r2SCAN+U gives cubic Li$_{2}$Cr$_{3}$VO$_{8}$ [P4$_{3}$32] a theoretical density of 4.15 g/cm^3. DFT-r2SCAN gives tetragonal Nb$_{3}$Ge$_{2}$ [P4/mbm] a theoretical density of 8.41 g/cm^3, a decomposition energy (negative if stable) of 35 meV/atom, an atomization energy per atom of 5.90 eV/atom and an electronic density of states at the Fermi level N(E$_{F}$) of 0.61 per eV per atom.